Simulation summary

## Mo2SiGe3 in Pm
TPSS results
density of states within about 0.4 eV of the Fermi level: 0.130 states/eV per atom